Calculations on KAc$_{2}$NpO$_{6}$(O$_{2}$) [P2/m] with r²SCAN yield a volume of 16.9 Å³/atom.
With r²SCAN, we obtain for Pb2OsO5(OH) [Cm] a volume of 13.7 Å³/atom.
With r²SCAN+rVV10, we obtain for Ca$_{3}$LaAs$_{3}$ [P2$_{1}$3] a volume of 26.1 Å³/atom.
Calculations on Pd3CuAu12 [P4/mmm] with r²SCAN yield a volume of 16.6 Å³/atom.
With r²SCAN+U, we obtain for Cs$_{2}$PuO$_{2}$Br$_{4}$ [P2$_{1}$/c] a volume of 34.4 Å³/atom.
With r²SCAN, we obtain for Ni$_{3}$Zn$_{2}$Ga$_{2}$ [R$\bar{3}$m] a volume of 12.8 Å³/atom.
With r²SCAN, we obtain for Co$_{2}$Ni$_{5}$Rh$_{5}$ [C2/m] a volume of 12.2 Å³/atom.
With r²SCAN+U, we obtain for Eu$_{4}$NiTi$_{3}$O$_{12}$ [P$\bar{1}$] a volume of 11.8 Å³/atom.
With r²SCAN+U, we obtain for Sr$_{2}$CoPdO$_{6}$ [P$\bar{1}$] a volume of 12.0 Å³/atom.
With r²SCAN, we obtain for Ca(OH)F [Pmn2$_{1}$] a volume of 12.1 Å³/atom.
Calculations on MnPt$_{3}$Cu [Cmcm] with r²SCAN yield a volume of 14.3 Å³/atom.
With r²SCAN, we obtain for PrZn$_{2}$PN$_{4}$ [I$\bar{4}$2m] a volume of 11.8 Å³/atom.
Calculations on YAcCo4B4 [P4/mmm] with r²SCAN yield a volume of 12.9 Å³/atom.
With r²SCAN, we obtain for Hf$_{3}$ZnC$_{2}$ [P6$_{3}$/mmc] a volume of 15.1 Å³/atom.
With r²SCAN, we obtain for Sr2Pd4P3 [I-4m2] a volume of 19.0 Å³/atom.
Calculations on ordered Ta$_{0.2}$Nb$_{0.8}$Mo [P4/mmm] with r²SCAN yield a volume of 16.6 Å³/atom.